Computed values

We ran optB88-vdW//rev-vdW-DF2 on the reaction CH3OH* → CH3* + OH* on Mo(110) precovered with 5.3 Cl per nm² (1.12 nm² cell) (remark: the same calculation in rev-vdW-DF2 missed its lab check on clean surfaces' barriers; a structure isn't fully relaxed; a lower path, on which other bonds change too, may exist) and found that its forward barrier E$_{a}$,fwd, referenced to the adsorbed reactant is 1.24 eV, its E$_{TS}$ relative to the gas-phase reactant is 0.49 eV and its transition-state energy relative to that on the clean surface, both referenced to the gas phase is 0.34 eV.

When the step Rh(acac)3* → Rh(CH$_{3}$C(O)CHC(CH$_{2}$)O)(acac)2* + H* on the (211) face of rhodium precovered by 5.6 NH adsorbates per nm² (1.78 nm² cell, acac: acetylacetonate) is calculated with r2SCAN+rVV10//rev-vdW-DF2 (remark: the same calculation in rev-vdW-DF2 missed its lab check on clean surfaces' barriers; the slab's lower magnetic state isn't used), the forward barrier E$_{a}$,fwd, referenced to the adsorbed reactant is 0.56 eV.

When Ir(acac)(CO)$_{2}$(a) → Ir(acac)(CO)(a) + CO(a) over Ir(111) carrying a preadsorbed Zn layer of 15.5 per nm² (1.61 nm² cell, acac: acetylacetonate) is calculated with optB88-vdW//rev-vdW-DF2 (remark: the same calculation in rev-vdW-DF2 missed its lab check on clean surfaces' barriers), the forward barrier E$_{a}$,fwd, referenced to the adsorbed reactant is 1.21 eV and the E$_{TS}$ relative to the gas-phase reactant is 0.12 eV.